DFT results

Q: What does PBEsol on HSE06 geometries give for the (Fe_Ga + Ca_Ga) complex in wurtzite gallium nitride (P63mc, no. 186) (charge +1, spin 5/2, about Cs symmetry, nucleus: Ga with 4 N at 1.92 to 1.97 Å, 6.24 Å from the atom with the most spin, mean of 2 alike) (remark: the ground state is unsure; not a gapped ground state in this method)?
A: The ⁶⁹Ga quadrupole coupling constant is 15.4 MHz and the net spin within the atom's Voronoi cell is -0.002 electrons.

Q: What does PBEsol on HSE06 geometries give for the (S_O + Mg_Ga) complex in monoclinic gallium oxide (charge 0, spin 1/2, on the O site with 3 Ga at a mean 1.91 Å and the Ga site with 6 O at a mean 2.00 Å, about C1 symmetry, nucleus: Ga with 3 O at 1.81 to 1.83 Å and 1 S at 2.21 Å, 2.21 Å from the atom with the most spin) (remark: this charge is never the stable one)?
A: The ⁶⁹Ga quadrupole coupling constant is 21.7 MHz and the net spin within the atom's Voronoi cell is 0.003 electrons.